With GGA-PBEsol, we obtain for a neutral Mo vacancy (V(Mo)) in MoWN2 (#194) (supercell of 32 atoms) a mean outward displacement of first-shell atoms from the defect site of 0.020 Å and a largest displacement magnitude among host-lattice atoms of 0.155 Å.